First-principles data

| Compound | Space group | System | Method | Remark | Result | observed |
|---|---|---|---|---|---|---|
| CdSiSb2 | I-42d | Si(i) | r2SCAN+rVV10 with HSE06 band edges | - | number of unpaired electrons per defect of charge +2 0.00; number of unpaired electrons per defect of charge 0 0.00; number of unpaired electrons per defect of charge -1 1; number of unpaired electrons per defect of charge -2 0.00 | - |
| HfO2 (hafnium oxide) | Pca21 | (100)-oriented surface, outermost layer O, subsurface O and Hf, from the bulk band edges | hybrid DFT (HSE06) | - | CBM depth below vacuum 2.7 eV | HfO2 (phase not stated): electron affinity = 2.7 eV |
| Au0.25Cu1.75O | Pn-3m | configurationally random alloy | DFT (r2SCAN) | - | mean Cu–O NN distance 1.84 Å; mean Au–O NN distance 2.05 Å | - |
| Rh2O3(II)-type gallium oxide | - | Sn(Ga), under the most favorable growth conditions for the defect | r2SCAN with HSE06 band edges | - | formation energy with the Fermi level at midgap 0.03 eV | - |
| zinc-blende SiGe | - | P(Si)-F(i) pair, chemically ordered alloy | hybrid DFT (HSE06) | P_Si–F_i(+2) can rearrange into a lower defect | charge-state transition level (0/+2) referenced to the VBM 0.07 eV; charge-state transition level (0/+2) under the CBM 1.03 eV | - |
| NbK3Se4 | Pnma | Ba(K), on the 8d position, fractional coordinates 0.06, 0.55, 0.29 | r2SCAN+rVV10 with HSE06 band edges | further charges may be stable | emission linewidth at 300 K for hole capture by the 0 charge state 0.35 eV | - |
| BaSb2F12 (barium hexafluoroantimonate) | P-1 | S(F), 2i site at (0.24, 0.4, 0.55) | r2SCAN+rVV10 with HSE06 band edges | further charges may be stable | no-phonon line energy for hole trapping by the defect in charge state -1 5.79 eV; relaxation energy for hole capture in charge state -1 1.55 eV; average phonon energy for hole capture in charge state -1 40 meV; lower limit of the Huang-Rhys parameter for hole capture at q = -1 38.7; classical hole capture barrier from the configuration coordinate diagram (initial charge -1) 2.90 eV; photoluminescence peak energy for radiative recombination of a valence-band hole with the defect in charge state -1 4.24 eV | - |
| AlInP2 | P-4m2 | Vac(P) | r2SCAN with HSE06 band edges | - | charge-state transition level (-2/-1) referenced to the VBM 2.15 eV; charge-state transition level (-2/-1) under the CBM 0.12 eV | - |
| SnCrO4 | P21/c | (11-1)-oriented surface, outermost layer O, subsurface O and Cr2Sn2O4, from the bulk band edges | DFT (r2SCAN) | - | CBM depth below vacuum 5.9 eV | - |
| Hf3Nb2Ga3 | P63/mcm | (0001) surface, ending in Hf3Ga3 over 2 Nb | DFT (r2SCAN) | - | WF 4.2 eV | - |
| perovskite CaZrS3 | Pnma | Nb on Zr's site | r2SCAN with HSE06 band edges | further charges may be stable | charge-state transition level (0/+1) referenced to the VBM 1.44 eV; donor ionization energy (0/+1) 0.59 eV; charge-state transition level (-2/-1) referenced to the VBM 2.02 eV; charge-state transition level (-2/-1) under the CBM 0.01 eV | - |
| AlInCu2S4 | I-42m | - | DFT (r2SCAN) | - | hull distance 4 meV atom⁻¹; cohesive energy per atom 4.00 eV atom⁻¹; density ρ 4.19 g/cm3 | - |